First-principles data

Within BLYP+U, RbVCl6 (No. 12) (remark: doubtful) is found to have a directional harmonic mean hole mass ⟨1/mh*⟩⁻¹ of 3.406 m_0.